Computed values

1. SbN₉ [R3̄]: DSH calculated smallest direct gap 5.052 eV
2. W₃MoTe₈ [Cc]: HSE06+D3(BJ) (remark: doubtful: it includes the strain energy of another functional's geometry) ΔE relative to the Pm configuration -0.104 meV per atom
3. KHBr2 [I4/mcm]: PBE0 calculated smallest direct gap 6.174 eV
4. ZrBi₃AgNa₂S₈ [C2/m]: HSE06 calculated smallest direct gap 2.345 eV
5. HgZnMg₄As₄ [P3m1], under uniaxial strain of -3% in the [0001] direction: WC (remark: doubtful: the gap is so narrow that the bands may be crossed or inverted) calculated band gap 0.08 eV
6. AlZn₂NS₂ [Cmc2₁]: PBEsol calculated band gap 2.40 eV
7. Al₇Ni₃Pt₂Ir₂ [P4/mmm]: HSE06 heat of formation -0.95 eV per atom
8. Au3In2 [P-3m1]: TPSS electronic density of states near the Fermi level (within about 0.2 eV) 0.274 states/eV per atom
9. CdZr₄ [C2/m]: PBEsol mean atomic volume 21.9 Å³/atom
10. Sr₄Li₄As₃P [Pm]: r²SCAN mean atomic volume 22.8 Å³/atom
11. V3Fe4 [I4/mmm]: PBEsol (remark: doubtful) heat of formation -0.15 eV per atom
12. Al2BiSbO8 [Immm]: MACE-MPA-0 (machine-learned potential) bulk modulus B 191 GPa